Task: estimate the HSE06@PBE result for Sn2BiTaO6 (Pmm2).
Answer: computed band-gap energy 2.58 eV